First-principles data

r²SCAN+rVV10 run on C4H5N3O2 (space group P21/c) finished: average QTAIM charge of C = 1.07 e, average QTAIM charge of H = 0.19 e, average QTAIM charge of O = -1.18 e, average QTAIM charge of N = -0.94 e
r²SCAN run on intermetallic MgAu5Zn2 (space group No. 42) finished: average QTAIM charge of Mg = 1.64 e, average QTAIM charge of Au = -0.55 e, average QTAIM charge of Zn = 0.55 e
r²SCAN run on ZnSnO3 (zinc tin oxide) (space group No. 167) finished: average QTAIM charge of Zn = 1.32 e, average QTAIM charge of Sn = 2.61 e, average QTAIM charge of O = -1.31 e
r²SCAN run on intermetallic Y3FeGa3Sn2 (space group No. 189) finished: average QTAIM charge of Y = 1.57 e, average QTAIM charge of Fe = -0.61 e, average QTAIM charge of Ga = -0.39 e, average QTAIM charge of Sn = -1.46 e
r²SCAN run on Ag6ZrF12 (space group R-3) finished: average QTAIM charge of Ag = 0.98 e, average QTAIM charge of Zr = 2.87 e, average QTAIM charge of F = -0.73 e
r²SCAN run on intermetallic ScRuIrGa (space group No. 47) finished: average QTAIM charge of Sc = 1.56 e, average QTAIM charge of Ru = -0.76 e, average QTAIM charge of Ir = -1.26 e, average QTAIM charge of Ga = 0.46 e
r²SCAN+rVV10 run on La7RuCl12 (lanthanum ruthenium chloride) (space group No. 148) finished: average QTAIM charge of La = 1.65 e, average QTAIM charge of Ru = -2.28 e, average QTAIM charge of Cl = -0.77 e
r²SCAN run on intermetallic Ca2Cu2Sn (space group No. 71) finished: average QTAIM charge of Ca = 1.34 e, average QTAIM charge of Cu = -0.74 e, average QTAIM charge of Sn = -1.20 e
r²SCAN+rVV10 run on CsIn5Te8 (space group C2/m) finished: average QTAIM charge of Cs = 0.79 e, average QTAIM charge of In = 0.88 e, average QTAIM charge of Te = -0.65 e
r²SCAN run on LiCmOSe (space group No. 129) finished: average QTAIM charge of Li = 0.87 e, mean net Bader charge per curium atom = 2.02 e, average QTAIM charge of O = -1.33 e, average QTAIM charge of Se = -1.56 e
r²SCAN run on V2GaSn2 (space group Cmce) finished: average QTAIM charge of V = 0.61 e, average QTAIM charge of Ga = -0.41 e, average QTAIM charge of Sn = -0.41 e
r²SCAN run on Fe6AlSi (iron aluminum silicide) (space group No. 123) finished: average QTAIM charge of Fe = -0.18 e, average QTAIM charge of Al = 1.42 e, average QTAIM charge of Si = -0.35 e
r²SCAN run on BaPdCuSb2 (space group P4/nmm) finished: average QTAIM charge of Ba = 1.29 e, average QTAIM charge of Pd = -0.67 e, average QTAIM charge of Cu = -0.05 e, average QTAIM charge of Sb = -0.29 e
r²SCAN run on intermetallic Ca2Ag7Al3 (space group No. 10) finished: average QTAIM charge of Ca = 1.44 e, average QTAIM charge of Ag = -0.75 e, average QTAIM charge of Al = 0.79 e
r²SCAN run on Hf2TiN3 (hafnium titanium nitride) (space group No. 139) finished: average QTAIM charge of Hf = 2.13 e, average QTAIM charge of Ti = 1.65 e, average QTAIM charge of N = -1.97 e
r²SCAN+rVV10 run on Rb4HCl3 (space group No. 65) finished: average QTAIM charge of Rb = 0.83 e, average QTAIM charge of H = -0.78 e, average QTAIM charge of Cl = -0.85 e
r²SCAN run on LiPuRuRh (space group F-43m) finished: average QTAIM charge of Li = 0.84 e, average QTAIM charge of Pu = 0.86 e, average QTAIM charge of Ru = -0.78 e, average QTAIM charge of Rh = -0.92 e
r²SCAN run on intermetallic Cu3Zn2Ga8 (space group No. 10) finished: average QTAIM charge of Cu = -0.21 e, average QTAIM charge of Zn = -0.02 e, average QTAIM charge of Ga = 0.08 e
r²SCAN run on Sc2HfS5 (scandium hafnium sulfide) (space group No. 63) finished: average QTAIM charge of Sc = 1.88 e, average QTAIM charge of Hf = 2.27 e, average QTAIM charge of S = -1.21 e
r²SCAN run on La2Zn5Al3 (space group P-4m2) finished: average QTAIM charge of La = 1.42 e, average QTAIM charge of Zn = -0.58 e, average QTAIM charge of Al = 0.02 e
r²SCAN run on UOs3B2 (uranium osmium boride) (space group No. 191) finished: average QTAIM charge of U = 1.47 e, average QTAIM charge of Os = -0.34 e, average QTAIM charge of B = -0.23 e
r²SCAN run on Pd3NiTiHf2As4 (space group No. 6) finished: average QTAIM charge of Hf = 1.75 e, average QTAIM charge of Ti = 1.44 e, average QTAIM charge of Ni = -0.14 e, average QTAIM charge of Pd = -0.46 e, average QTAIM charge of As = -0.85 e
r²SCAN run on intermetallic Pd7Cu4Sn (space group No. 164) finished: average QTAIM charge of Pd = -0.26 e, average QTAIM charge of Cu = 0.24 e, average QTAIM charge of Sn = 0.87 e
r²SCAN+rVV10 run on La7SbSe5 (space group No. 63) finished: average QTAIM charge of La = 1.37 e, average QTAIM charge of Sb = -1.92 e, average QTAIM charge of Se = -1.54 e